Compound & Space group & Case & Functional & Result \\
\hline
wurtzite gallium mononitride & - & W substituting for Ga, charge +2, spin 1/2, about Cs symmetry, nucleus: N with 1 W at 1.94 Å and 3 Ga at 2.03 Å, 1.94 Å from the atom with the most spin & HSE06 & isotropic part of the nitrogen-14 hyperfine tensor -2.74 MHz; ¹⁴N anisotropic hyperfine constant b (A∥ = a + 2b) 2.68 MHz; quadrupolar coupling constant C$_Q$ for nitrogen-14 0.71 MHz; η 0.27; Voronoi spin population of the atom 0.052 electrons; spin-up minus spin-down s occupation in the atom's PAW sphere -0.001 electrons \\
wurtzite aluminium nitride & P6$_3$mc & complex formed by Y substituting for Al and Li substituting for Al, charge -1, spin 1/2, about Cs symmetry, nucleus: N with 3 Al at 1.82 to 1.84 Å and 1 Li at 1.95 Å, 3.08 Å from the atom with the most spin, mean of 2 alike & PBEsol on HSE06 geometries & isotropic part of the nitrogen-14 hyperfine tensor 5.46 MHz; ¹⁴N anisotropic hyperfine constant b (A∥ = a + 2b) 5.39 MHz; Voronoi spin population of the atom 0.112 electrons \\
h-BN & P63/mmc & N on B's site next to a vacancy of B, at the measured lattice, charge -2, spin 1/2, about C1 symmetry, nucleus: N with 1 N at 1.29 Å and 1 B at 1.43 Å, 1.29 Å from the atom with the most spin & PBEsol on HSE06 geometries & isotropic part of the nitrogen-14 hyperfine tensor 1.42 MHz; ¹⁴N anisotropic hyperfine constant b (A∥ = a + 2b) 12.4 MHz; quadrupolar coupling constant C$_Q$ for nitrogen-14 -5.20 MHz; Voronoi spin population of the atom 0.242 electrons \\